- α-Al$_{2}$O$_{3}$(0001) chlorinated to 5.1 terminal Cl and 5.1 bridging OH per nm², Zr atom (in C6H18N3Zr; bonded to 3 N, and to O and Cl of the surface) of the adsorbed product of the step O-H* + Zr(NMe2)4 → O-Zr(NMe2)3* + HNMe2, coverage 0.73 per nm²: r2SCAN ΔSCF on r2SCAN+rVV10 geometries (remark: its lab check passed, but had no case like this; its calibration, in a metal, may not carry over; the product may have lower forms; less sure for a transition metal in a compound) binding energy E$_{b}$ of the zirconium 3d5/2 level with respect to the vacuum level of the surface without adsorbates (calibrated to one measured line) 188.57 eV
- amorphous oxide of Ga and Zn in the atomic ratio 1:5, Ga atom (neighbours O at 1.84, 1.89 and 1.91 Å; nearest metal Ga at 2.76 Å; 1.7 Å from the defect) with the most spin in its sphere at an O vacancy (charge +1; the missing O was bonded to 1 Ga and 3 Zn; nearest metals Ga at 1.7 Å, Zn at 2.0 Å, Zn at 2.6 Å, Zn at 2.8 Å and Ga at 3.2 Å): DFT-r2SCAN (remark: a learned potential made the glass; this form is never the stable one in HSE06) s-orbital spin population in the atom's PAW sphere 0.104 electrons, on-site p spin magnetisation within the PAW radius 0.116 electrons, d component of the site-projected spin magnetisation (PAW sphere) 0.006 electrons
- fluorinated monoclinic HfO2(-111), with 18.3 F per nm², recoil ejection of HfF from the surface, kick along the outward normal to the group HfF as a whole with ligands that it shared with its neighbours, which has 3 Hf-O, 3 Hf-F and 1 F-Hf bonds to the surface and whose Hf lies 2.23 Å below the highest atom, 1.31 nm² cell at 0 K: DFT-r2SCAN mean length of its Hf–O bonds with the surface prior to the kick 2.06 Å, mean length of its Hf–F bonds with the surface prior to the kick 2.17 Å, fluorine–hafnium bond length to the surface before the kick 2.37 Å, Hf-F bond length within the group before the kick 1.99 Å, group Bader charge q$_{Bader}$ before recoil 1.98 e, initial Bader charge of the Hf recoil atom 2.68 e
- Zr diffusion along the Σ7 (21-30)[0001] symmetric tilt grain boundary in hcp Ru: DFT-r2SCAN (remark: this method missed its lab check; may depend on the cell's width) diffusion barrier of the Zr interstitial or interstitialcy along [0001] 4.02 eV
- vapor-phase conversion of HfH$_{2}$I$_{2}$ and SiH$_{4}$ into HfH$_{3}$I and SiH$_{3}$I by exchange of ligands: collision-limit rate theory on r2SCAN-D4//ωB97X-D3(BJ) (remark: not checked against measurements; no saddle was found, and the real rate may be far lower; a second search found a slower path, over a saddle) log10 of the upper-bound bimolecular rate constant in cm³/(molecule·s) at 100 °C (high-pressure limit) -27.2, log10 of the upper-bound bimolecular rate constant in cm³/(molecule·s) at 200 °C (high-pressure limit) -23.2, log10 of the upper-bound bimolecular rate constant in cm³/(molecule·s) at 300 °C (high-pressure limit) -20.6, log10 of the upper-bound bimolecular rate constant in cm³/(molecule·s) at 400 °C (high-pressure limit) -18.8
- H-terminated Si(110) (apart from the reaction site), band of the Si-H stretch of SiH bonded to three Si (one mode per cell) beside the reacting site before the step H2O(g) → OH* + H* (at two bonded surface atoms (bare Si and bare Si)), 1.3 nm² cell: DFT-PBEsol (remark: not checked against measurements) surface-normal component of the infrared intensity per cell 7.9 km/mol
- reaction NiCp(NO)* → Ni(Cp)* + NO* on Si-terminated NiSi2(111) precovered with 5.2 CH3 per nm², 1.15 nm² cell: harmonic transition-state theory on RPBE//rev-vdW-DF2 (remark: may be too fast, as any rise to the separated fragments isn't counted; the reactant is unbound in this method, so this means little) 200 °C forward rate constant, log10(k/s⁻¹) 8.9, 300 °C forward rate constant, log10(k/s⁻¹) 9.7, 400 °C forward rate constant, log10(k/s⁻¹) 10.4
- tetragonal (P42/nmc) HfO$_{2}$ co-doped with Al on 12.5% and Si on 6.25% of the cation sites, with compensating vacancies on 3.12% of the O sites, stress-free, one quasi-random Hf26Al4Si2O62 cell: DFT (LDA) (remark: the same calculation in r2SCAN+rVV10 missed its lab check; the tetragonal cell is distorted, and is tetragonal only on average) ΔE vs. Pca2_1 -84.3 meV per formula unit